Calculated properties

Compound, Space group, Case, Functional, Average outward displacement of the defect's nearest neighbors [Å], Maximum atomic displacement in the host lattice [Å]
AgInSeO5, C2/c, "neutral missing In atom, 32-atom cell", DFT-r2SCAN, -0.001, 0.608